At the r2SCAN+rVV10 level, tetragonal YTl3O (P4/nmm, No. 129) shows a highest plasma frequency of any direction of 5.58 eV and a difference between the highest and the lowest plasma frequency of 4.19 eV.
At the r2SCAN+rVV10 level, NiPd2Te6 (P-31m) shows a highest plasma frequency of any direction of 4.29 eV and a mean plasma frequency within the layers of 4.29 eV.
At the r2SCAN+rVV10 level, trigonal LaAl2Ge2 (P-3m1, No. 164) shows a highest plasma frequency of any direction of 5.28 eV and a ratio of the middle to the lowest plasma frequency of 2.6.
At the r2SCAN+rVV10 level, hexagonal GeNb3Te3 (P63/m, No. 176) shows a highest plasma frequency of any direction of 2.19 eV and a ratio of the highest to the lowest plasma frequency of 1.62.
According to r2SCAN+rVV10, Pd4AuBi2 (C2/m) has a highest plasma frequency of any direction of 4.87 eV and a difference between the highest and the lowest plasma frequency of 1.46 eV.
At the r2SCAN+rVV10 level, tetragonal La4Ge4Br (I-4m2, No. 119) shows a highest plasma frequency of any direction of 2.38 eV and a ratio of the middle to the lowest plasma frequency of 3.5.
At the r2SCAN+rVV10 level, trigonal Ba2AcAu3Si3 (P3m1, No. 156) shows a highest plasma frequency of any direction of 4.70 eV and a difference between the highest and the lowest plasma frequency of 4.19 eV.
At the r2SCAN+rVV10 level, CsAu2Zn2 (I4/mmm) shows a highest plasma frequency of any direction of 5.08 eV and a difference between the highest and the lowest plasma frequency of 0.82 eV.